Calculated properties

BaAg2SiSe3S in P1; r²SCAN and r²SCAN+rVV10 (remark: signs depend on the cell's orientation); Pockels coefficient (r62): 1.04 pm/V; Pockels coefficient (r31): 0.87 pm/V; Pockels coefficient (r12): 0.79 pm/V; Pockels coefficient (r13): -0.77 pm/V; Pockels coefficient (r33): 0.75 pm/V; Pockels coefficient (r61): 0.55 pm/V
Zn₃BeS₄ in R3m, rhombohedral; DFT (r2SCAN) (remark: signs depend on the cell's orientation); Pockels coefficient (r33): 1.47 pm/V; Pockels coefficient (r22): 0.90 pm/V; Pockels coefficient (r51): -0.65 pm/V; Pockels coefficient (r13): -0.62 pm/V
Te2SO7 in Pmn21; r²SCAN and r²SCAN+rVV10 (remark: signs depend on the cell's orientation); Pockels coefficient (r33): 11.4 pm/V; Pockels coefficient (r23): 6.80 pm/V; Pockels coefficient (r13): 4.45 pm/V; Pockels coefficient (r42): 3.35 pm/V; Pockels coefficient (r51): -1.15 pm/V
AsSeS in P21; r²SCAN and r²SCAN+rVV10 (remark: signs depend on the cell's orientation); Pockels coefficient (r22): 3.28 pm/V; Pockels coefficient (r12): -2.60 pm/V; Pockels coefficient (r41): 1.91 pm/V; Pockels coefficient (r43): -1.56 pm/V; Pockels coefficient (r61): -1.52 pm/V; Pockels coefficient (r52): 0.59 pm/V
ordered ZnSn₀.₅Si₀.₅As₂ in I4̄, tetragonal; DFT (r2SCAN) (remark: signs depend on the cell's orientation); Pockels coefficient (r41): 2.90 pm/V; Pockels coefficient (r63): 2.89 pm/V; Pockels coefficient (r51): 0.62 pm/V; Pockels coefficient (r13): 0.54 pm/V
Ba₂SiSe₅ in Cm, monoclinic; r²SCAN and r²SCAN+rVV10 (remark: signs depend on the cell's orientation); Pockels coefficient (r53): -1.98 pm/V; Pockels coefficient (r51): 1.14 pm/V; Pockels coefficient (r31): -0.85 pm/V; Pockels coefficient (r23): -0.76 pm/V
ordered CuGa₀.₇₅Al₀.₂₅Se₂ in P1, triclinic; DFT (r2SCAN) (remark: signs depend on the cell's orientation); Pockels coefficient (r21): 2.48 pm/V; Pockels coefficient (r31): -2.40 pm/V; Pockels coefficient (r62): 2.40 pm/V; Pockels coefficient (r53): -2.33 pm/V; Pockels coefficient (r63): 1.79 pm/V; Pockels coefficient (r41): 1.74 pm/V
La₃BiO₄Se₃ in Amm2, orthorhombic; DFT (r2SCAN) (remark: signs depend on the cell's orientation); Pockels coefficient (r42): -25.5 pm/V; Pockels coefficient (r13): -10.4 pm/V; Pockels coefficient (r51): -6.37 pm/V; Pockels coefficient (r23): -3.97 pm/V; Pockels coefficient (r33): -3.51 pm/V
CuAuIn₂S₄ in Fmm2, orthorhombic; DFT (r2SCAN) (remark: signs depend on the cell's orientation); Pockels coefficient (r42): -6.13 pm/V; Pockels coefficient (r33): -4.26 pm/V; Pockels coefficient (r51): 4.02 pm/V; Pockels coefficient (r23): -3.84 pm/V; Pockels coefficient (r13): 1.96 pm/V
cristobalite-type BAsO₄; DFT (r2SCAN) (remark: signs depend on the cell's orientation); Pockels coefficient (r13): -1.60 pm/V; Pockels coefficient (r63): -1.48 pm/V; Pockels coefficient (r51): -1.32 pm/V; Pockels coefficient (r41): -1.32 pm/V
Ag₂BiAlS₄ in Pmn2₁, orthorhombic; DFT (r2SCAN) (remark: signs depend on the cell's orientation); Pockels coefficient (r51): 5.43 pm/V; Pockels coefficient (r13): 2.16 pm/V; Pockels coefficient (r42): 1.80 pm/V; Pockels coefficient (r23): 1.43 pm/V; Pockels coefficient (r33): -0.35 pm/V
Ba₄Nb₂WO₁₂ in R3m, rhombohedral; DFT (r2SCAN) (remark: signs depend on the cell's orientation); Pockels coefficient (r22): 3.00 pm/V; Pockels coefficient (r33): 2.13 pm/V; Pockels coefficient (r51): 1.62 pm/V; Pockels coefficient (r13): 0.35 pm/V
MgGa₂SnAs₄ in I4̄2m, tetragonal; r²SCAN and r²SCAN+rVV10 (remark: signs depend on the cell's orientation); Pockels coefficient (r63): -2.97 pm/V; Pockels coefficient (r41): -2.73 pm/V
Li8TaNb7O24 in R3; DFT (r2SCAN) (remark: signs depend on the cell's orientation); Pockels coefficient (r33): -26.4 pm/V; Pockels coefficient (r51): -16.2 pm/V; Pockels coefficient (r13): -8.95 pm/V; Pockels coefficient (r22): 4.88 pm/V; Pockels coefficient (r11): 0.12 pm/V; Pockels coefficient (r41): -0.01 pm/V
BaAl₂SiS₆ in P1, triclinic; DFT (r2SCAN) (remark: signs depend on the cell's orientation); Pockels coefficient (r32): 1.35 pm/V; Pockels coefficient (r12): -1.34 pm/V; Pockels coefficient (r61): -1.32 pm/V; Pockels coefficient (r51): 0.88 pm/V; Pockels coefficient (r23): -0.72 pm/V; Pockels coefficient (r42): -0.66 pm/V
wurtzite-stannite Cu₂CdGeS₄ in Pmn2₁, orthorhombic; DFT (r2SCAN) (remark: signs depend on the cell's orientation); Pockels coefficient (r33): -2.95 pm/V; Pockels coefficient (r23): 2.16 pm/V; Pockels coefficient (r42): 1.55 pm/V; Pockels coefficient (r51): 0.86 pm/V; Pockels coefficient (r13): 0.62 pm/V